| formula | symmetry | system | experiment | theory | remark | result |
|---|---|---|---|---|---|---|
| TiMo3Mn2B4 | Amm2 | - | - | r2SCAN | - | largest site-resolved magnetic moment 2.64 μ_B; magnetization 0.00 T; spin polarization ratio at the Fermi energy (absolute value) 0.00 %; magnetic energy difference ΔE = E_other − EFM (lowest-energy other order) -5 meV per magnetic atom |
| HoAl | Cmcm | - | HoAl (phase not stated): saturation moment per atom 3.55 μB (4.2 K, high-field approach to saturation) | r2SCAN | 4f moments left out; the magnetic order is undecided | net magnetization 0.00 μB per atom |
| defect chalcopyrite CdIn2Te4 | - | - | - | HSEsol | - | ΔEf -0.47 eV atom⁻¹ |
| CdAs2 | I4122 | - | - | r2SCAN | - | net magnetization 0.00 μB per atom |
| As2TeSe2 | C2/m, No. 12 | - | - | r2SCAN | - | net magnetization 0.00 μB per atom |
| maleevite (BaSi2B2O8) | - | - | - | diffusion Monte Carlo on cohesion (with LDA's fixed nodes, against r²SCAN) | - | change in cohesive energy on going from DFT to diffusion QMC 0.02 eV atom⁻¹ |
| Li2CaSiO4 | I-42m, No. 121 | - | - | r2SCAN | - | net magnetization 0.00 μB per atom |
| delta-Y2S3 | - | - | density 3.87 g/cm³ (δ), cohesive energy 5.91 eV per atom (heats of formation) | r²SCAN+rVV10 | - | ρ_calc 3.85 g/cc; energy relative to competing phases 10 meV/atom; atomization energy per atom 6.00 eV atom⁻¹ |
| Ti4C3Sb | R-3m, No. 166 | - | - | r2SCAN | - | ΔEf -0.86 eV atom⁻¹ |
| Cu6I5Br | Cm, No. 8 | - | - | HSE06 | - | theoretical band-gap energy 2.56 eV |
| Sc6Te2Se | P-62m, No. 189 | (21-31) slab | - | r2SCAN | - | specific surface energy 1.10 J/m2 |
| YIn2Sn | P4/mmm, No. 123 | - | - | r²SCAN+rVV10 | - | volume 24.6 Å^3/atom |